{"formula": "wurtzite AlN", "sg": "P63mc", "case": "S on N's site next to Zr on Al's site, in its lowest form at each charge", "xc": "DFT-r2SCAN", "remark": "one charge would lose its carrier to a band; not checked against measurements", "(0/1-) level relative to the valence band maximum [eV]": 4.95, "pressure coefficient of the (0/-1) transition level relative to the valence band maximum [meV/GPa]": 7, "pressure coefficient of the (0/-1) transition level relative to the conduction band, as depth below the CBM [meV/GPa]": 35}
{"formula": "Ca_W point defect in suspended monolayer 2H-WSe2", "xc": "rev-vdW-DF2", "remark": "such values missed their lab check", "(1+/0) level relative to the valence band maximum [eV]": -0.12, "(1+/0) level's depth below the conduction band minimum [eV]": 1.72, "ε(+1/0) vs. vacuum [eV]": -5.43, "(0/1-) level relative to the valence band maximum [eV]": 0.72, "(0/1-) level's depth below the conduction band minimum [eV]": 0.88, "ε(0/-1) vs. vacuum [eV]": -4.60}
{"formula": "alpha-Al2O3", "case": "Ga–La complex (Ga_Al–La_Al), lowest-energy configuration for each charge state", "xc": "DFT-r2SCAN", "remark": "its two charges lie on unlike sites or axes; not checked against measurements", "(0/2-) level relative to the valence band maximum [eV]": 6.50, "pressure coefficient of the (0/-2) transition level relative to the valence band maximum [meV/GPa]": 35, "pressure coefficient of the (0/-2) transition level relative to the conduction band, as depth below the CBM [meV/GPa]": 15}
{"formula": "beta-Ga2O3", "case": "Br on the O site (Br_O), O site with 3 Ga ligands, mean bond length 1.91 Å, net spin moment 0 μB when the charge is +3 and 1 μB when it is +2", "xc": "DD-r2SCAN", "remark": "one charge is never the lowest (negative U)", "(3+/2+) level relative to the valence band maximum [eV]": 1.00, "(3+/2+) level's depth below the conduction band minimum [eV]": 4.54}
{"formula": "A-type La2O3", "case": "Ti on the La site (Ti_La), overall spin moment 1 μB when the defect charge is 0, 0 μB when it is -1, metastable arrangement when it is -1", "xc": "DD-r2SCAN", "remark": "a lower electronic state was found; the host itself traps this carrier about as well", "(0/1-) level relative to the valence band maximum [eV]": 5.54, "(0/1-) level's depth below the conduction band minimum [eV]": 0.49}